InGaZnO4 in the amorphous phase, O atom (bonded to 1 In, 1 Ga and 3 Zn; 2.63 Å from the defect) at interstitial H (charge -1; as H on metal; nearest metals Zn at 1.7 Å, Zn at 1.8 Å, In at 2.2 Å, Zn at 2.5 Å and In at 3.2 Å) | r²SCAN (remark: not checked against measurements; a learned potential made the glass; usually not the lowest form at this charge; without the cell's charged background, about 0.2 eV higher per unit of positive charge; with the core hole its sign may differ) | O 1s binding energy shift in the initial-state approximation, relative to the O mean in the pristine film -0.13 eV | initial-state O 1s core-level shift (CLS) from the same atom's binding energy in the pristine structure -0.35 eV
amorphous InGaZnO_x (In/Ga/Zn molar ratio 1/1/2), O atom (bonded to 2 In and 2 Zn; 3.05 Å from the defect) at an O vacancy (charge 0; the missing O was bonded to 1 Ga and 3 Zn; nearest metals Ga at 1.4 Å, Zn at 1.7 Å, Zn at 2.0 Å, Zn at 2.2 Å and In at 2.9 Å) | r²SCAN (remark: not checked against measurements; a learned potential made the glass; with the core hole its sign may differ) | O 1s binding energy shift in the initial-state approximation, relative to the O mean in the pristine film 0.24 eV | initial-state O 1s core-level shift (CLS) from the same atom's binding energy in the pristine structure 0.11 eV
a-Ga-Zn-O (cation ratio Ga:Zn = 5:1), O atom (bonded to 3 Ga; 2.86 Å from the defect) at interstitial H (charge -1; as H on metal; nearest metals Ga at 1.6 Å, Ga at 2.1 Å, Ga at 3.0 Å, Ga at 3.1 Å and Zn at 3.3 Å) | r²SCAN (remark: not checked against measurements; a learned potential made the glass; usually not the lowest form at this charge; includes a lasting rearrangement of the glass; without the cell's charged background, about 0.2 eV higher per unit of positive charge; with the core hole its sign may differ) | O 1s binding energy shift in the initial-state approximation, relative to the O mean in the pristine film 0.56 eV | initial-state O 1s core-level shift (CLS) from the same atom's binding energy in the pristine structure -0.10 eV
a-In-Zn-O (cation ratio In:Zn = 1:3), O atom (bonded to 1 In and 3 Zn; 2.94 Å from the defect) at an O vacancy holding one H (charge -1; as H on metal; the missing O was bonded to 3 In and 1 Zn; nearest metals In at 1.7 Å, Zn at 2.0 Å, Zn at 2.2 Å, Zn at 2.7 Å and Zn at 3.0 Å) | r²SCAN (remark: not checked against measurements; a learned potential made the glass; it may ionize in a larger cell; metals trap two of the electrons, and in HSE06 such forms are almost never as stable as charge +1; without the cell's charged background, about 0.2 eV higher per unit of positive charge; with the core hole its sign may differ) | O 1s binding energy shift in the initial-state approximation, relative to the O mean in the pristine film -0.11 eV | initial-state O 1s core-level shift (CLS) from the same atom's binding energy in the pristine structure -0.13 eV
amorphous In-Ga-Zn oxide (In:Ga:Zn = 3:1:2), O atom (bonded to 2 In, 1 Ga and 1 Zn; 3.37 Å from the defect) at an O vacancy holding one H (charge +1; as H on metal; the missing O was bonded to 4 In; nearest metals In at 2.1 Å, In at 2.3 Å, In at 2.3 Å, In at 2.5 Å and Ga at 3.5 Å) | r²SCAN (remark: not checked against measurements; a learned potential made the glass; without the cell's charged background, about 0.2 eV higher per unit of positive charge; with the core hole its sign may differ) | O 1s binding energy shift in the initial-state approximation, relative to the O mean in the pristine film 0.80 eV | initial-state O 1s core-level shift (CLS) from the same atom's binding energy in the pristine structure 0.13 eV
a-In-Zn-O (cation ratio In:Zn = 1:1), O atom (bonded to 2 In and 2 Zn; 3.53 Å from the defect) at an O vacancy (charge 0; the missing O was bonded to 3 In and 1 Zn; nearest metals Zn at 1.9 Å, In at 2.1 Å, In at 2.2 Å, In at 2.7 Å and Zn at 3.3 Å) | r²SCAN (remark: not checked against measurements; a learned potential made the glass; the structure isn't a minimum in HSE06; it may ionize in a larger cell; with the core hole its sign may differ) | O 1s binding energy shift in the initial-state approximation, relative to the O mean in the pristine film 0.12 eV | initial-state O 1s core-level shift (CLS) from the same atom's binding energy in the pristine structure 0.03 eV
a-In-Ga-O (cation ratio In:Ga = 3:1), O atom (bonded to 4 In; 2.86 Å from the defect) at an O vacancy holding one H (charge -1; as H on metal; the missing O was bonded to 2 In and 2 Ga; nearest metals Ga at 2.0 Å, In at 2.2 Å, In at 2.4 Å, Ga at 2.5 Å and Ga at 3.3 Å) | r²SCAN (remark: not checked against measurements; a learned potential made the glass; it may ionize in a larger cell; metals trap two of the electrons, and in HSE06 such forms are almost never as stable as charge +1; includes a lasting rearrangement of the glass; without the cell's charged background, about 0.2 eV higher per unit of positive charge; with the core hole its sign may differ) | O 1s binding energy shift in the initial-state approximation, relative to the O mean in the pristine film 0.09 eV | initial-state O 1s core-level shift (CLS) from the same atom's binding energy in the pristine structure -0.02 eV
amorphous InGaZnO_x (In/Ga/Zn molar ratio 4/1/1), O atom (bonded to 4 In; 3.18 Å from the defect) at an O vacancy holding one H (charge +1; as H on metal; the missing O was bonded to 3 In and 1 Zn; nearest metals Zn at 1.9 Å, In at 2.1 Å, In at 2.2 Å, In at 2.4 Å and In at 3.6 Å) | r²SCAN (remark: not checked against measurements; a learned potential made the glass; without the cell's charged background, about 0.2 eV higher per unit of positive charge; with the core hole its sign may differ) | O 1s binding energy shift in the initial-state approximation, relative to the O mean in the pristine film 0.20 eV | initial-state O 1s core-level shift (CLS) from the same atom's binding energy in the pristine structure 0.12 eV
amorphous InGaZnO_x (In/Ga/Zn molar ratio 4/2/3), O atom (bonded to 2 In, 1 Ga and 1 Zn; 2.73 Å from the defect) at an O vacancy holding two H (charge +2; as one H on metal and a hydroxyl; the missing O was bonded to 3 In and 1 Zn; nearest metals In at 2.0 Å, Zn at 2.1 Å, In at 2.3 Å, In at 2.7 Å and Ga at 3.1 Å) | r²SCAN (remark: not checked against measurements; a learned potential made the glass; without the cell's charged background, about 0.2 eV higher per unit of positive charge; with the core hole its sign may differ) | O 1s binding energy shift in the initial-state approximation, relative to the O mean in the pristine film 0.32 eV | initial-state O 1s core-level shift (CLS) from the same atom's binding energy in the pristine structure 0.43 eV
amorphous In-Ga-Zn oxide (In:Ga:Zn = 1:3:6), O atom (bonded to 2 Ga and 1 Zn; 3.04 Å from the defect) at an O vacancy (charge +2; the missing O was bonded to 1 Ga and 3 Zn; nearest metals Zn at 2.1 Å, Ga at 2.3 Å, Zn at 2.5 Å, Zn at 2.6 Å and Zn at 3.1 Å) | r²SCAN (remark: not checked against measurements; a learned potential made the glass; includes a lasting rearrangement of the glass; without the cell's charged background, about 0.2 eV higher per unit of positive charge; with the core hole its sign may differ) | O 1s binding energy shift in the initial-state approximation, relative to the O mean in the pristine film 0.23 eV | initial-state O 1s core-level shift (CLS) from the same atom's binding energy in the pristine structure 0.13 eV
amorphous InGaZnO_x (In/Ga/Zn molar ratio 1/3/2), O atom (bonded to 2 Ga and 1 Zn; 2.47 Å from the defect) at an O vacancy holding one H (charge -1; as H on metal; the missing O was bonded to 2 In and 1 Ga; nearest metals Ga at 1.8 Å, In at 1.8 Å, In at 2.0 Å, Ga at 3.2 Å and Ga at 3.2 Å) | r²SCAN (remark: not checked against measurements; a learned potential made the glass; it may ionize in a larger cell; metals trap two of the electrons, and in HSE06 such forms are almost never as stable as charge +1; without the cell's charged background, about 0.2 eV higher per unit of positive charge; with the core hole its sign may differ) | O 1s binding energy shift in the initial-state approximation, relative to the O mean in the pristine film 0.12 eV | initial-state O 1s core-level shift (CLS) from the same atom's binding energy in the pristine structure -0.23 eV
amorphous In-Ga-Zn oxide (In:Ga:Zn = 1:2:1), O atom (bonded to 2 Ga and 1 Zn; 3.47 Å from the defect) at an O vacancy holding one H (charge +1; as H on metal; the missing O was bonded to 3 Ga; nearest metals Ga at 1.7 Å, Ga at 2.7 Å, Zn at 3.2 Å, Ga at 3.3 Å and Zn at 3.5 Å) | r²SCAN (remark: not checked against measurements; a learned potential made the glass; without the cell's charged background, about 0.2 eV higher per unit of positive charge; with the core hole its sign may differ) | O 1s binding energy shift in the initial-state approximation, relative to the O mean in the pristine film 0.82 eV | initial-state O 1s core-level shift (CLS) from the same atom's binding energy in the pristine structure 0.33 eV
a-In-Zn-O (cation ratio In:Zn = 1:2), O atom (bonded to 1 In and 3 Zn; 3.22 Å from the defect) at interstitial H (charge -1; as a hydroxyl; nearest metals Zn at 2.5 Å, Zn at 2.5 Å, In at 2.5 Å, Zn at 2.6 Å and Zn at 2.8 Å) | r²SCAN (remark: not checked against measurements; a learned potential made the glass; metals trap two of the electrons, and in HSE06 such forms are almost never as stable as charge +1; without the cell's charged background, about 0.2 eV higher per unit of positive charge; with the core hole its sign may differ) | O 1s binding energy shift in the initial-state approximation, relative to the O mean in the pristine film 0.49 eV | initial-state O 1s core-level shift (CLS) from the same atom's binding energy in the pristine structure -0.18 eV
a-In-Ga-O (cation ratio In:Ga = 1:1), O atom (bonded to 1 In and 2 Ga; 3.22 Å from the defect) at an O vacancy (charge +2; the missing O was bonded to 2 In and 1 Ga; nearest metals In at 2.2 Å, In at 2.4 Å, Ga at 2.8 Å, Ga at 3.1 Å and Ga at 3.4 Å) | r²SCAN (remark: not checked against measurements; a learned potential made the glass; includes a lasting rearrangement of the glass; without the cell's charged background, about 0.2 eV higher per unit of positive charge; with the core hole its sign may differ) | O 1s binding energy shift in the initial-state approximation, relative to the O mean in the pristine film 0.25 eV | initial-state O 1s core-level shift (CLS) from the same atom's binding energy in the pristine structure 0.18 eV
amorphous InGaZnO_x (In/Ga/Zn molar ratio 2/1/1), O atom (bonded to 2 In and 1 Ga; 3.47 Å from the defect) at an O vacancy holding one H (charge -1; as H on metal; the missing O was bonded to 2 In and 1 Ga; nearest metals Ga at 1.5 Å, In at 1.7 Å, In at 2.3 Å, Ga at 3.8 Å and In at 3.9 Å) | r²SCAN (remark: not checked against measurements; a learned potential made the glass; metals trap two of the electrons, and in HSE06 such forms are almost never as stable as charge +1; without the cell's charged background, about 0.2 eV higher per unit of positive charge; with the core hole its sign may differ) | O 1s binding energy shift in the initial-state approximation, relative to the O mean in the pristine film -0.06 eV | initial-state O 1s core-level shift (CLS) from the same atom's binding energy in the pristine structure 0.05 eV
amorphous InGaZnO_x (In/Ga/Zn molar ratio 5/1/3), O atom (bonded to 1 In, 1 Ga and 2 Zn; 3.65 Å from the defect) at interstitial H (charge -1; as a hydroxyl; nearest metals Zn at 2.5 Å, Zn at 2.6 Å, Zn at 2.6 Å, In at 2.9 Å and In at 2.9 Å) | r²SCAN (remark: not checked against measurements; a learned potential made the glass; metals trap two of the electrons, and in HSE06 such forms are almost never as stable as charge +1; includes a lasting rearrangement of the glass; without the cell's charged background, about 0.2 eV higher per unit of positive charge; with the core hole its sign may differ) | O 1s binding energy shift in the initial-state approximation, relative to the O mean in the pristine film 0.07 eV | initial-state O 1s core-level shift (CLS) from the same atom's binding energy in the pristine structure 0.02 eV
a-Ga-Zn-O (cation ratio Ga:Zn = 1:5), O atom (bonded to 4 Zn; 3.21 Å from the defect) at an O vacancy holding one H (charge -1; as H on metal; the missing O was bonded to 4 Zn; nearest metals Zn at 1.8 Å, Zn at 1.8 Å, Zn at 2.2 Å, Zn at 2.7 Å and Zn at 3.3 Å) | r²SCAN (remark: not checked against measurements; a learned potential made the glass; metals trap two of the electrons, and in HSE06 such forms are almost never as stable as charge +1; without the cell's charged background, about 0.2 eV higher per unit of positive charge; with the core hole its sign may differ) | O 1s binding energy shift in the initial-state approximation, relative to the O mean in the pristine film 0.25 eV | initial-state O 1s core-level shift (CLS) from the same atom's binding energy in the pristine structure 0.11 eV
Ga2O3 in the amorphous phase, O atom (bonded to 3 Ga; 2.47 Å from the defect) at an O vacancy (charge +2; the missing O was bonded to 3 Ga; nearest metals Ga at 1.8 Å, Ga at 2.2 Å, Ga at 2.4 Å, Ga at 2.4 Å and Ga at 3.2 Å) | r²SCAN (remark: not checked against measurements; a learned potential made the glass; includes a lasting rearrangement of the glass; without the cell's charged background, about 0.2 eV higher per unit of positive charge; with the core hole its sign may differ) | O 1s binding energy shift in the initial-state approximation, relative to the O mean in the pristine film 0.31 eV | initial-state O 1s core-level shift (CLS) from the same atom's binding energy in the pristine structure 0.68 eV
amorphous In-Ga-Zn oxide (In:Ga:Zn = 10:1:1), O atom (bonded to 4 In; 3.32 Å from the defect) at interstitial H (charge +1; as a hydroxyl; nearest metals In at 2.5 Å, In at 2.6 Å, In at 2.8 Å, In at 2.9 Å and In at 2.9 Å) | r²SCAN (remark: not checked against measurements; a learned potential made the glass; the structure isn't a minimum in HSE06; includes a lasting rearrangement of the glass; without the cell's charged background, about 0.2 eV higher per unit of positive charge; with the core hole its sign may differ) | O 1s binding energy shift in the initial-state approximation, relative to the O mean in the pristine film -0.02 eV | initial-state O 1s core-level shift (CLS) from the same atom's binding energy in the pristine structure 0.18 eV